Computed values

Formula & Space group & Case & Theory & Thermopower at 300 K for a doping level of 1e+18 cm⁻³ [uV/K] & Thermopower at 300 K for a doping level of 1e+19 cm⁻³ [uV/K] & Thermopower at 300 K for a doping level of 1e+20 cm⁻³ [uV/K] & Thermopower at 300 K for a doping level of 1e+21 cm⁻³ [uV/K] \\
\hline
pyrochlore calcium pyrotantalate & - & free carriers (electrons) & r²SCAN + spin-orbit coupling & -551 & -356 & -183 & -83 \\
Pb(OH)I & Pnma & electrons & r²SCAN + spin-orbit coupling & -584 & -387 & -202 & -65 \\